Simulation summary

formula & symmetry & system & method & remark & result \\
\hline
Sr$_3$Ti$_2$SnO$_9$ & No. 123 & +1.2% axial strain in the [100] direction & MACE-MPA-0 (machine-learned potential) & - & energy difference ΔE with respect to the unstrained lattice 1.387 meV/atom; uniaxial normal stress (compression negative) 2.848 GPa \\
BiOBr & Pnma & - & rVV10 & without LO-TO splitting & highest phonon wavenumber at q = 0 (without LO–TO splitting) 451 cm⁻¹ \\
HfTiS$_4$ & No. 7 & - & DFT (PBEsol) & - & CBM effective mass 0.75 m_0 \\
β-MoGe$_2$ & No. 139 & - & DFT (PBEsol) & - & density of states N(E) averaged over approximately E$_F$ ± 0.2 eV 0.232 states/eV per atom; mean carrier speed at the Fermi energy 3.917 10⁵ m/s \\
RuO$_2$ & No. 136 & -3.6% (001) biaxial strain & GFN1-xTB (tight binding) & - & energy difference ΔE with respect to the unstrained lattice 27.17 meV/atom; mean in-plane stress σ$_∥$ (positive = tensile) -12.76 GPa \\
SnPbSi2O8 & Pm & on the lattice of SnGeSi2O8 & DFT (PBEsol) & - & hole eff. mass (directional harmonic avg.) 2.181 m_0 \\
K$_5$Sr$_2$Bi$_3$ & No. 139 & - & PBE0 & - & computed minimum direct band gap 1.025 eV \\
BaFe$_2$S$_4$ & No. 87 & - & AM05 & doubtful: the average over energy may be far from the value at the Fermi level itself, and can even change the other way & density of states N(E) averaged over approximately E$_F$ ± 0.2 eV 0.676 states/eV per atom \\
L12 LaPd3 & Pm-3m & - & DFT (PBEsol) & - & lowest Γ-point phonon frequency excluding acoustic modes (imaginary reported as negative) 103.1 cm⁻¹ \\
Li$_2$TiWO$_6$ & No. 146 & - & PET-OMAD-S (machine-learned potential) & - & G$_H$ 68.72 GPa; E$_{Hill}$ 172.4 GPa; second-order elastic constant C$_{11}$ 213.4 GPa; second-order elastic constant C$_{12}$ 56.76 GPa; second-order elastic constant C$_{13}$ 69.15 GPa; second-order elastic constant C$_{33}$ 240.1 GPa \\
ZrNbF$_6$ & No. 225 & +1% (111) biaxial strain & DFT (PBE) & - & V/N 18.3 A^3/atom \\
K$_3$MoI$_6$ & No. 225 & - & HSE06@PBE & - & computed electronic band gap 2.78 eV \\
L11 NiCu & No. 166 & biaxially strained by -3.6% in the (0001) plane, cell otherwise fixed & DFT (PBEsol) & - & avg. NN distance r$_{NN}$ 2.388 angstrom; minimum first-shell coordination distance d$_{min}$ of Ni 2.388 angstrom; longest Ni bond length in the first coordination shell 2.461 angstrom \\
CrVO4 & Cmmm & -2% uniaxial strain along [001] & SevenNet-l3i5 (machine-learned potential) & - & energy difference ΔE with respect to the unstrained lattice 3.403 meV/atom; uniaxial normal stress (compression negative) -5.415 GPa \\
TaCrN$_2$ & No. 156 & - & DFT (PBE) & - & magnetic moment 0.34 μB/atom \\
SbSi$_2$TaO$_8$ & No. 119 & - & MACE-MPA-0 (machine-learned potential) & - & G$_H$ 66.12 GPa; E$_{Hill}$ 178.2 GPa; second-order elastic constant C$_{11}$ 311.2 GPa; second-order elastic constant C$_{12}$ 92.70 GPa; second-order elastic constant C$_{13}$ 142.4 GPa; second-order elastic constant C$_{33}$ 417.9 GPa \\
Ni$_4$HgGe & No. 187 & - & DFT (PBEsol) & - & density of states N(E) averaged over approximately E$_F$ ± 0.2 eV 0.685 states/eV per atom \\
Te & Pm-3m & at 2 GPa & DFT (r2SCAN) & - & density of states N(E) averaged over approximately E$_F$ ± 0.2 eV 0.526 states/eV per atom; mean carrier speed at the Fermi energy 16.45 10⁵ m/s \\
Sn$_2$SbAuTe$_5$ & No. 156 & with the lattice vectors of Ge$_2$SbAuTe$_5$ & rev-vdW-DF2 & - & avg. NN distance r$_{NN}$ 2.953 angstrom; average distance from the Sn site to its 6 nearest neighbors 3.050 angstrom \\
WSeTe & - & ultrathin sheet, strained +1% along both in-plane axes & hybrid DFT (HSE06) & doubtful & valence band maximum below the vacuum level 5.65 eV \\
Sn2WMoS8 & Pmm2 & -1.5% biaxial strain in the (100) plane & r2SCAN+rVV10 & doubtful: it includes the strain energy of another functional's geometry & energy difference ΔE with respect to the unstrained lattice -4.944 meV/atom \\
HfZrTi$_2$O$_8$ & No. 6 & - & DFT (r2SCAN) & - & computed electronic band gap 3.31 eV \\
W2S3Se & P3m1 & at 4.5 GPa & PBEsol0 & - & computed minimum direct band gap 2.682 eV \\
InSbAl$_2$As$_4$ & No. 6 & - & DFT-LDA & - & V/N 25.5 A^3/atom \\